First-principles data

Within r2SCAN, for the best-conducting or the mean polarisation, the Na-Au-Tl compound Na<sub>4</sub>AuTl in Fmmm is found to have a ħω_p of the lowest plasmon (most conductive polarisation or polarisation average) of 8.45 eV.

Within r2SCAN+rVV10, Lu<sub>2</sub>ZrSb<sub>2</sub> (lutetium zirconium antimonide) in P4/nmm is found to have an enthalpy of formation of -1.01 eV/atom.

Within r2SCAN+rVV10, the Li-Rh-Ir compound Li<sub>2</sub>RhIr in Pnma is found to have an enthalpy of formation of -0.16 eV/atom.

Within Boltzmann equation in PET-MAD, on a structure that the potential relaxed and DFT didn't, spinel CdSc<sub>2</sub>Se<sub>4</sub> (temperature: 300, grain: 50) is found to have a wave-like tunneling fraction of κ<sub>L</sub> at room temperature from the Boltzmann transport equation with a machine learning potential of 5 %, a MLIP-BTE ratio of four-phonon to total scattering for heat-conducting modes at room temperature of 8 %, a phonon mean free path at 50% cumulative lattice thermal conductivity at room temperature (BTE, machine-learning potential) of 74.1 nm and an orientationally averaged lattice thermal conductivity κ<sub>lat</sub> with grain-boundary scattering (d = 50 nm, T = 300 K, ML potential, BTE) of 2.26 W m-1 K-1.